Crystal, System, Method, Nitrogen-14 hyperfine interaction tensor eigenvalue closest to zero [MHz], Principal component of A(¹⁴N) with the second-largest magnitude [MHz], Largest-magnitude principal component of the nitrogen-14 hyperfine interaction [MHz], Core spin-polarisation contribution to the ¹⁴N Fermi contact term [MHz]
beta-silicon nitride, "substitutional magnesium impurity at the silicon site (Mg_{Si}), charge -1, spin 1/2, about Cs symmetry, nucleus: N with 2 Si at 1.74 Å and 1 Mg at 2.01 Å, with the most spin", DFT-HSE06, -12.2, -12.4, 95.4, -35.3